{"formula": "H solute at the Σ9 (114)[1-10] STGB in bcc W", "case": "interstitial, 2.35 solute atoms per nm²", "xc": "r²SCAN + Landauer transport", "remark": "this method missed its lab check on pure metals' clean boundaries; may not be converged", "specific resistance added to the clean boundary's [fΩ m²]": -0.010, "specific resistance [fΩ m²]": 1.32, "mean electron reflection probability [%]": 53.4, "Landauer conductance per area [×10¹⁵ S/m²]": 0.4055}
{"formula": "Al on the Si sublattice at the (101) twin in C54 TiSi2", "case": "1.24 solute atoms per nm², with a the shortest axis and c the longest", "xc": "r²SCAN + Landauer transport", "remark": "this method missed its lab check on pure metals' clean boundaries; may not be converged", "specific resistance added to the clean boundary's [fΩ m²]": -0.004, "specific resistance [fΩ m²]": 0.978, "mean electron reflection probability [%]": 38.6, "Landauer conductance per area [×10¹⁵ S/m²]": 0.3949}
{"formula": "Mo substituting for Al at the Σ5 (310)[001] symmetric tilt grain boundary in θ-CuAl2", "case": "1.1 solute atoms per nm²", "xc": "r²SCAN + Landauer transport", "remark": "this method missed its lab check on pure metals' clean boundaries; may include another fault beside the boundary; may not be converged", "specific resistance added to the clean boundary's [fΩ m²]": 0.289, "specific resistance [fΩ m²]": 0.791, "mean electron reflection probability [%]": 42.3, "Landauer conductance per area [×10¹⁵ S/m²]": 0.5344}
{"formula": "symmetric Σ9 (221)[1-10] tilt boundary with Mo-for-Ni substitution in NiAl (CsCl prototype)", "case": "1.35 solute atoms per nm²", "xc": "LAK + Landauer transport", "remark": "the same calculation in r2SCAN missed its lab check on pure metals' clean boundaries; a lower structure may exist; may not be converged", "specific resistance added to the clean boundary's [fΩ m²]": 0.12, "specific resistance [fΩ m²]": 1.30, "mean electron reflection probability [%]": 57.9, "Landauer conductance per area [×10¹⁵ S/m²]": 0.4451}
{"formula": "O interstitial at the (011) twin boundary of MnP-type NiSi", "case": "1.51 solute atoms per nm²", "xc": "PBEsol + Landauer transport", "remark": "the same calculation in r2SCAN missed its lab check on pure metals' clean boundaries; may not be converged", "specific resistance added to the clean boundary's [fΩ m²]": 0.55, "specific resistance [fΩ m²]": 2.33, "mean electron reflection probability [%]": 57.1, "Landauer conductance per area [×10¹⁵ S/m²]": 0.2446}
{"formula": "Sc-doped Σ17(530)[001] symmetric tilt grain boundary in bcc Mo", "case": "substituting for Mo, 3.46 solute atoms per nm²", "xc": "LAK + Landauer transport", "remark": "the same calculation in r2SCAN missed its lab check on pure metals' clean boundaries; may not be converged", "specific resistance added to the clean boundary's [fΩ m²]": 0.042, "specific resistance [fΩ m²]": 0.979, "mean electron reflection probability [%]": 53.1, "Landauer conductance per area [×10¹⁵ S/m²]": 0.5424}
{"formula": "W-for-Al substitution at the Σ7 [-111] (321) symmetrical tilt GB of RuAl (CsCl prototype)", "case": "1.0 solute atoms per nm²", "xc": "PBEsol + Landauer transport", "remark": "the same calculation in r2SCAN missed its lab check on pure metals' clean boundaries; the solute hardly binds there; the solute's site lies off the boundary plane; may not be converged", "specific resistance added to the clean boundary's [fΩ m²]": 0.24, "specific resistance [fΩ m²]": 1.31, "mean electron reflection probability [%]": 64.1, "Landauer conductance per area [×10¹⁵ S/m²]": 0.4907}
{"formula": "Ag in fcc Rh (at the Σ3 (111)[1-10] coherent twin STGB)", "case": "substituting for Rh, 1.33 solute atoms per nm²", "xc": "r²SCAN + Landauer transport", "remark": "this method missed its lab check on pure metals' clean boundaries; may not be converged", "specific resistance added to the clean boundary's [fΩ m²]": 0.0568, "specific resistance [fΩ m²]": 0.131, "mean electron reflection probability [%]": 22.4, "Landauer conductance per area [×10¹⁵ S/m²]": 1.718}
{"formula": "W substituted on the Si site at the CoSi2 (fluorite) Σ9 (221)[1-10] symmetric tilt boundary", "case": "2.36 solute atoms per nm²", "xc": "PBEsol + Landauer transport", "remark": "the same calculation in r2SCAN missed its lab check on pure metals' clean boundaries; the solute changed the boundary's structure; may not be converged", "specific resistance added to the clean boundary's [fΩ m²]": 0.85, "specific resistance [fΩ m²]": 2.74, "mean electron reflection probability [%]": 69.2, "Landauer conductance per area [×10¹⁵ S/m²]": 0.2524}
{"formula": "O at the Σ3 (111)[1-10] symmetric tilt grain boundary (coherent twin) in fcc Ir", "case": "substituting for Ir, 5.21 solute atoms per nm²", "xc": "PBEsol + Landauer transport", "remark": "the same calculation in r2SCAN missed its lab check on pure metals' clean boundaries; may not be converged", "specific resistance added to the clean boundary's [fΩ m²]": 0.611, "specific resistance [fΩ m²]": 0.708, "mean electron reflection probability [%]": 57.5, "Landauer conductance per area [×10¹⁵ S/m²]": 0.8133}
{"formula": "fcc Cu Σ9 (114)[1-10] symmetrical tilt grain boundary containing Zn", "case": "substituting for Cu, 0.92 solute atoms per nm²", "xc": "LAK + Landauer transport", "remark": "the same calculation in r2SCAN missed its lab check on pure metals' clean boundaries; a lower structure may exist; may not be converged", "specific resistance added to the clean boundary's [fΩ m²]": 0, "specific resistance [fΩ m²]": 0.122, "mean electron reflection probability [%]": 12.2, "Landauer conductance per area [×10¹⁵ S/m²]": 0.9926}
{"formula": "Ag at the (20-21)[1-210] symmetric tilt grain boundary in hcp Ru", "case": "substituting for Ru, 1.39 solute atoms per nm²", "xc": "PBEsol + Landauer transport", "remark": "the same calculation in r2SCAN missed its lab check on pure metals' clean boundaries; may not be converged", "specific resistance added to the clean boundary's [fΩ m²]": 0.065, "specific resistance [fΩ m²]": 0.537, "mean electron reflection probability [%]": 44.5, "Landauer conductance per area [×10¹⁵ S/m²]": 0.8293}
{"formula": "Si in fcc Al (at the Σ3 (111)[1-10] coherent twin STGB)", "case": "substituting for Al, 1.21 solute atoms per nm²", "xc": "LAK + Landauer transport", "remark": "the same calculation in r2SCAN missed its lab check on pure metals' clean boundaries; the solute hardly binds there; the solute's site lies off the boundary plane; may not be converged", "specific resistance added to the clean boundary's [fΩ m²]": 0.038, "specific resistance [fΩ m²]": 0.172, "mean electron reflection probability [%]": 19.1, "Landauer conductance per area [×10¹⁵ S/m²]": 1.110}
{"formula": "Ru substituting for Al at the Σ5 (310)[001] symmetric tilt grain boundary in L12 Al3Sc", "case": "1.89 solute atoms per nm²", "xc": "r²SCAN + Landauer transport", "remark": "this method missed its lab check on pure metals' clean boundaries; may not be converged", "specific resistance added to the clean boundary's [fΩ m²]": -0.12, "specific resistance [fΩ m²]": 1.68, "mean electron reflection probability [%]": 49.2, "Landauer conductance per area [×10¹⁵ S/m²]": 0.2937}